Relaxed structures from a DFT study of the aqueous cleavage of the Ge-Si bond of Ge(SiH3)(OH)2-SiH3 (a cluster model of SiGe) by OH⁻; 1 further explicit water

They can include metastable forms and fragments. Learned potentials proposed many of the starting structures.

The reactants' complex (1 Ge, 11 H, 4 O and 2 Si atoms, charge -1, singlet), relaxed in B3LYP-D4 in a continuum of water:
18
pbc="F F F"
O 1.29 -0.413 0.306
Ge -0.459 -0.515 0.167
O -1.022 -2.138 0.877
Si -1.58 1.031 1.635
Si -1.148 -0.517 -2.147
O 2.147 1.366 2.007
O 2.583 -0.328 -1.954
H 1.806 0.659 1.361
H -0.685 -2.884 0.357
H -3.056 0.858 1.557
H -1.254 2.43 1.251
H -1.154 0.812 3.043
H -2.632 -0.57 -2.252
H -0.676 0.714 -2.834
H -0.587 -1.701 -2.852
H 1.966 1.004 2.887
H 2.391 0.542 -2.331
H 2.07 -0.349 -1.077

The products' complex (1 Ge, 11 H, 4 O and 2 Si atoms, charge -1, singlet), relaxed in B3LYP-D4 in a continuum of water:
18
pbc="F F F"
O -0.585 -0.86 -1.546
Ge -0.431 0.849 -1.338
O -0.485 1.735 -2.944
Si 1.459 1.615 -0.068
Si -1.097 -1.384 2.27
O -1.975 1.611 -0.711
O 1.586 -2.176 -0.904
H 0.742 -1.663 -1.138
H 0.194 1.396 -3.548
H 2.709 1.326 -0.817
H 1.356 3.081 0.154
H 1.506 0.925 1.244
H -1.352 0.022 1.875
H -2.033 -2.281 1.55
H -1.305 -1.527 3.733
H -2.171 1.308 0.19
H 0.301 -1.748 1.935
H 1.578 -2.229 0.063

An intermediate (1 Ge, 11 H, 4 O and 2 Si atoms, charge -1, singlet), relaxed in B3LYP-D4 in a continuum of water:
18
pbc="F F F"
O -0.634 0.013 -1.951
Ge -0.382 0.607 -0.218
O -0.533 2.444 -0.853
Si 1.905 0.668 0.511
Si -2.317 0.805 1.184
O -0.385 -1.446 0.238
O 1.296 -2.919 -1.176
H -0.581 -0.955 -1.956
H 0.154 2.646 -1.507
H 2.732 -0.195 -0.378
H 2.502 2.033 0.502
H 2.019 0.13 1.894
H -3.452 0.073 0.554
H -2.057 0.177 2.508
H -2.755 2.208 1.422
H -0.248 -1.587 1.187
H 2.057 -2.345 -1.348
H 0.678 -2.356 -0.614

An intermediate (1 Ge, 11 H, 4 O and 2 Si atoms, charge -1, singlet), relaxed in B3LYP-D4 in a continuum of water:
18
pbc="F F F"
O -1.293 -1.001 1.638
Ge -0.183 0.427 1.559
O -0.077 0.898 3.299
Si 1.924 0.006 0.488
Si -0.665 -1.397 -1.902
O -1.104 1.851 0.983
O -0.826 1.946 -1.741
H -1.27 -1.503 0.8
H 0.406 0.245 3.828
H 2.983 0.231 1.506
H 1.966 -1.4 0.03
H 2.099 0.955 -0.633
H -1.756 -1.9 -2.845
H 0.482 -2.222 -2.474
H -0.998 -2.353 -0.748
H -1.024 1.955 0
H -0.705 0.95 -1.809
H 0.041 2.312 -1.979
